{"formula": "Ta2Si", "sg": "P-3m1, no. 164", "case": "-2% biaxial strain in the (10-10) plane", "xc": "mBEEF", "cell volume per atom [Å³/atom]": 16.8}